First-principles data

According to ωB97M-V/SMD//B3LYP-D4, Si-C bond breaking by H₃PO₄ in the water-solvated Si(OSiH₃)₂(OH)-CH₃ cluster model of a low-permittivity organosilicate (1 M etchant, +3 explicit H2O, direct reaction, no adduct formed) (remark: this method missed its lab check) has an in vacuo electronic energy contribution to the free energy of activation at 25 °C of 40.0 kJ mol⁻¹, an implicit solvation contribution to the free energy barrier at 25 °C of 76.6 kJ mol⁻¹, a zero-point vibrational energy (ZPVE) contribution to the Gibbs energy of activation at 25 °C of 6.1 kJ mol⁻¹, a thermal enthalpy contribution to the Gibbs free energy of activation at 25 °C of -6.7 kJ mol⁻¹ and an entropic contribution (−TΔS‡) to the Gibbs free energy of activation at 25 °C of 73.9 kJ mol⁻¹.

According to ωB97M-V/SMD//B3LYP-D4, hydrolysis of the Mo–O bond in the MoO₃ cluster model MoO₂(OH)-OMoO₂OH by H2O in aqueous solution (1 additional explicit water molecule(s), neat water, hydrolysis pathway) (remark: this method missed its lab check; the metal has fewer neighbors than in many solids, so may react far more easily than its film; the metal may hold too few waters; ωB97M-V's barriers on metals are below measured ones; forms with a further bridge, which can be much lower, were left out) has an in vacuo electronic energy contribution to the free energy of activation at 25 °C of -5.5 kJ mol⁻¹, an implicit solvation contribution to the free energy barrier at 25 °C of 51.8 kJ mol⁻¹, a zero-point vibrational energy (ZPVE) contribution to the Gibbs energy of activation at 25 °C of -12.0 kJ mol⁻¹, a thermal enthalpy contribution to the Gibbs free energy of activation at 25 °C of -3.9 kJ mol⁻¹ and an entropic contribution (−TΔS‡) to the Gibbs free energy of activation at 25 °C of 6.3 kJ mol⁻¹.

At the ωB97M-V/SMD//B3LYP-D4 level, the aqueous-phase Si-O bond breaking of the silylated oxide or low-k film cluster model Si(CH₂CH₂CF₃)(CH₃)₂-OSiH₃ by H₃PO₄ (1 M etchant, +3 explicit H2O, direct reaction, no adduct formed) (remark: this method missed its lab check) shows an in vacuo electronic energy contribution to the free energy of activation at 25 °C of -25.4 kJ mol⁻¹, an implicit solvation contribution to the free energy barrier at 25 °C of 65.5 kJ mol⁻¹, a zero-point vibrational energy (ZPVE) contribution to the Gibbs energy of activation at 25 °C of 2.2 kJ mol⁻¹, a thermal enthalpy contribution to the Gibbs free energy of activation at 25 °C of -1.8 kJ mol⁻¹ and an entropic contribution (−TΔS‡) to the Gibbs free energy of activation at 25 °C of 63.7 kJ mol⁻¹.

At the ωB97M-V/SMD//B3LYP-D4 level, the aqueous cleavage of the Si-Si bond of SiH(OSiH3)2-SiH3 (a cluster model of silicon's native oxide) by water (helped by NH3) (3 additional explicit H₂O, etchant at 1 mol L⁻¹, associative reaction path) (remark: this method missed its lab check) shows an in vacuo electronic energy contribution to the free energy of activation at 25 °C of 7.1 kJ mol⁻¹, an implicit solvation contribution to the free energy barrier at 25 °C of -19.4 kJ mol⁻¹, a zero-point vibrational energy (ZPVE) contribution to the Gibbs energy of activation at 25 °C of 3.7 kJ mol⁻¹, a thermal enthalpy contribution to the Gibbs free energy of activation at 25 °C of -2.6 kJ mol⁻¹ and an entropic contribution (−TΔS‡) to the Gibbs free energy of activation at 25 °C of 62.8 kJ mol⁻¹.

According to ωB97M-V/SMD//B3LYP-D4, Si(CH₃)(OH)₂–OSiH₃ + H₃O⁺(aq) (Si–O acid hydrolysis, low-k OSG cluster model) (1 additional explicit water molecule(s), etchant 1 mol/L, associative pathway) (remark: this method missed its lab check; with so few waters the barrier may be far off) has an in vacuo electronic energy contribution to the free energy of activation at 25 °C of -71.1 kJ mol⁻¹, an implicit solvation contribution to the free energy barrier at 25 °C of 93.2 kJ mol⁻¹, a zero-point vibrational energy (ZPVE) contribution to the Gibbs energy of activation at 25 °C of 11.6 kJ mol⁻¹, a thermal enthalpy contribution to the Gibbs free energy of activation at 25 °C of 0.0 kJ mol⁻¹ and an entropic contribution (−TΔS‡) to the Gibbs free energy of activation at 25 °C of 43.9 kJ mol⁻¹.

According to ωB97M-V/SMD//B3LYP-D4, the aqueous oxidation of the Ge-Si bond of GeH2-Si on an edge of a ten-atom cage cut from silicon and capped with H, as on a (100) face, with Si elsewhere (a cluster model of SiGe) by peracetic acid (3 further explicit waters, etchant at 1 mol/L, multistep oxidation) (remark: this method missed its lab check; ωB97M-V's barriers for Ge and SiGe are far above those from measured etch rates) has an in vacuo electronic energy contribution to the free energy of activation at 25 °C of 107.7 kJ mol⁻¹, an implicit solvation contribution to the free energy barrier at 25 °C of -47.4 kJ mol⁻¹, a zero-point vibrational energy (ZPVE) contribution to the Gibbs energy of activation at 25 °C of -2.9 kJ mol⁻¹, a thermal enthalpy contribution to the Gibbs free energy of activation at 25 °C of 3.0 kJ mol⁻¹ and an entropic contribution (−TΔS‡) to the Gibbs free energy of activation at 25 °C of 50.9 kJ mol⁻¹.

According to ωB97M-V/SMD//B3LYP-D4, the aqueous cleavage of the Ge-Si bond of Ge(OH)-Si at a corner of a ten-atom cage cut from silicon and capped with H, as on a (111) face, with Si elsewhere (a cluster model of SiGe) by F⁻ (1 M etchant, +3 explicit H2O, direct reaction, no adduct formed) (remark: this method missed its lab check; ωB97M-V's barriers for Ge and SiGe are far above those from measured etch rates) has an in vacuo electronic energy contribution to the free energy of activation at 25 °C of 6.9 kJ mol⁻¹, an implicit solvation contribution to the free energy barrier at 25 °C of 92.5 kJ mol⁻¹, a zero-point vibrational energy (ZPVE) contribution to the Gibbs energy of activation at 25 °C of -8.5 kJ mol⁻¹, a thermal enthalpy contribution to the Gibbs free energy of activation at 25 °C of -0.5 kJ mol⁻¹ and an entropic contribution (−TΔS‡) to the Gibbs free energy of activation at 25 °C of 57.9 kJ mol⁻¹.

At the ωB97M-V/SMD//B3LYP-D4 level, acid hydrolysis of the Ge-Ge bond of Ge(GeH₃)₂(OH)-GeH₃ with H₃O⁺ in aqueous solution (germanium cluster model) (1 M etchant, +3 explicit H2O, direct reaction, no adduct formed) (remark: this method missed its lab check; probably too high, as the hydronium must stay beside the bond; ωB97M-V's barriers for Ge and SiGe are far above those from measured etch rates) shows an in vacuo electronic energy contribution to the free energy of activation at 25 °C of 149.1 kJ mol⁻¹, an implicit solvation contribution to the free energy barrier at 25 °C of -43.7 kJ mol⁻¹, a zero-point vibrational energy (ZPVE) contribution to the Gibbs energy of activation at 25 °C of 0.6 kJ mol⁻¹, a thermal enthalpy contribution to the Gibbs free energy of activation at 25 °C of -2.7 kJ mol⁻¹ and an entropic contribution (−TΔS‡) to the Gibbs free energy of activation at 25 °C of 60.3 kJ mol⁻¹.